DFT results

Crystal & Symmetry & Functional & Result \\
\hline
Ba3Ge2Te6 & I4/mmm, No. 139 & r2SCAN+rVV10 & field gradient Vzz (Ge) -2.37 ×10²¹ V/m²; field gradient's asymmetry (Ge) 0.00; quadrupole coupling size (Ge) 11.3 MHz; highest NQR line (Ge) 1.88 MHz \\
Ba3Lu2O5Te & P4/mmm, No. 123 & r²SCAN & field gradient Vzz (Lu) 32.2 ×10²¹ V/m²; field gradient's asymmetry (Lu) 0.00; quadrupole coupling size (Lu) 2719 MHz; highest NQR line (Lu) 583 MHz; field gradient Vzz (Te) 14.2 ×10²¹ V/m²; field gradient's asymmetry (Te) 0.00 \\
Ba5Ag2Bi & I4/mcm & r²SCAN & field gradient Vzz (Ag) -5.78 ×10²¹ V/m²; field gradient's asymmetry (Ag) 0.44; field gradient Vzz (Bi) -3.28 ×10²¹ V/m²; field gradient's asymmetry (Bi) 0.47; quadrupole coupling size (Bi) 33.5 MHz; highest NQR line (Bi) 5.48 MHz \\
MgMoB4 & P6/mmm & r²SCAN & field gradient Vzz (Mg) 0.25 ×10²¹ V/m²; field gradient's asymmetry (Mg) 0.00; quadrupole coupling size (Mg) 1.22 MHz; highest NQR line (Mg) 0.365 MHz; field gradient Vzz (Mo) -1.10 ×10²¹ V/m²; field gradient's asymmetry (Mo) 0.00 \\